First-principles data

orthorhombic Al<sub>5</sub>Mn<sub>2</sub>Ru (Imm2) by r²SCAN (remark: doubtful) → average DOS within approximately ±0.4 eV of the Fermi level 0.444 states/eV per atom, spin polarization near the Fermi level 4.71 %, highest spin magnetic moment among all atomic sites 2.943 μ_B
orthorhombic AuGe<sub>3</sub>Sr<sub>2</sub> (Fmmm) by rMS-RPBEl → average DOS within approximately ±0.4 eV of the Fermi level 0.252 states/eV per atom
orthorhombic C<sub>8</sub>NbTa<sub>6</sub>W (Immm), V<sub>Ta</sub><sup>×</sup> (site 3 of 3), 32 atoms per supercell by LDA → average DOS within approximately ±0.4 eV of the Fermi level 0.329 states/eV per atom
Ba6Os2N6O (R-3) by GGA-PBEsol → average DOS within approximately ±0.4 eV of the Fermi level 0.600 states/eV per atom, spin polarization near the Fermi level 6.40 %, highest spin magnetic moment among all atomic sites 0.029 μ_B
orthorhombic Ni<sub>2</sub>SnY<sub>5</sub> (Fmmm), V<sub>Y</sub><sup>×</sup> (14-fold site), 32 atoms per supercell by GGA-PBEsol → average DOS within approximately ±0.4 eV of the Fermi level 1.047 states/eV per atom
tetragonal AuIr<sub>2</sub>Ta<sub>2</sub> (P4/mbm), V<sub>Au</sub><sup>×</sup>, 30 atoms per supercell by HISS → average DOS within approximately ±0.4 eV of the Fermi level 0.360 states/eV per atom
Hf3TiN4 (Cmmm), Zr substituting for Hf (site 2 of 2), 16.7% Zr by r²SCAN → average DOS within approximately ±0.4 eV of the Fermi level 0.344 states/eV per atom
1T-SiTe2 (P-3m1), Ni substituting for Si, 1 in 9 by rev-vdW-DF2 (remark: doubtful) → average DOS within approximately ±0.4 eV of the Fermi level 0.408 states/eV per atom
Co2AlSi2 (P-3m1) by LDA → average DOS within approximately ±0.4 eV of the Fermi level 0.335 states/eV per atom
hexagonal HfN<sub>6</sub>Nb<sub>3</sub>Ta<sub>2</sub> (P-6m2), S<sub>N</sub> (next to 6 Nb), site fraction 1/24 by GGA-PBEsol → average DOS within approximately ±0.4 eV of the Fermi level 0.243 states/eV per atom
orthorhombic Co<sub>12</sub>Ir<sub>11</sub>NiW<sub>8</sub> (Cmm2) by HSE → average DOS within approximately ±0.4 eV of the Fermi level 0.335 states/eV per atom, spin polarization near the Fermi level 37.00 %, highest spin magnetic moment among all atomic sites 1.899 μ_B
CaLaFe2O6 (R32), neutral La-on-Ca antisite, 40-atom cell by HSE → average DOS within approximately ±0.4 eV of the Fermi level 0.090 states/eV per atom, spin polarization near the Fermi level 100 %, total spin moment per cell 37 μ_B, highest spin magnetic moment among all atomic sites 3.959 μ_B
MoIr4Cu3Al4 (C2), neutral Ir vacancy (next to 5 Al, 4 Cu, 2 Ir and 1 Mo), 36-atom cell by GGA-PBEsol → average DOS within approximately ±0.4 eV of the Fermi level 0.515 states/eV per atom
monoclinic AlAs<sub>2</sub>Ga (Cm) by HISS → average DOS within approximately ±0.4 eV of the Fermi level 0.279 states/eV per atom
triclinic MoTa<sub>7</sub> (P-1) by r2SCAN+SOC → average DOS within approximately ±0.4 eV of the Fermi level 1.175 states/eV per atom
Ru2Ni3Cu2 (R3m), Ag substituting for Cu (next to 6 Cu and 6 Ni), 12.5% Ag by GGA-PBEsol → average DOS within approximately ±0.4 eV of the Fermi level 1.234 states/eV per atom, spin polarization near the Fermi level -10.82 %, total spin moment per cell 2.335 μ_B, highest spin magnetic moment among all atomic sites 0.346 μ_B
Mg3La4Y (P4/mmm) by r2SCAN+D3(BJ)-ATM+SOC → average DOS within approximately ±0.4 eV of the Fermi level 1.149 states/eV per atom
antifluorite magnesium plumbide, Ag<sub>Mg</sub>, site fraction 1/16 by r²SCAN → average DOS within approximately ±0.4 eV of the Fermi level 0.142 states/eV per atom
cubic CuMgRhZr (F-43m), V<sub>Mg</sub><sup>×</sup>, 32 atoms per supercell by r²SCAN → average DOS within approximately ±0.4 eV of the Fermi level 0.676 states/eV per atom
hexagonal InZr<sub>3</sub> (P6<sub>3</sub>/mmc), Tl<sub>In</sub> (site 2 of 2), site fraction 1/8 by HSE → average DOS within approximately ±0.4 eV of the Fermi level 0.682 states/eV per atom
B2 PdAl (Pm-3m), Fe substituting for Pd, 1 in 16 by r²SCAN → average DOS within approximately ±0.4 eV of the Fermi level 0.336 states/eV per atom, spin polarization near the Fermi level -4.34 %, total spin moment per cell 2.038 μ_B, highest spin magnetic moment among all atomic sites 2.056 μ_B
V5P3 (P63/mcm), C substituting for P, 1 in 12 by GGA-PBEsol → average DOS within approximately ±0.4 eV of the Fermi level 0.846 states/eV per atom
monoclinic CSi<sub>7</sub> (Cm) by HSE → average DOS within approximately ±0.4 eV of the Fermi level 0.033 states/eV per atom
ZrPdIn2 (P4/mmm), neutral In interstitial, 32-atom cell by SCAN+rVV10 → average DOS within approximately ±0.4 eV of the Fermi level 0.414 states/eV per atom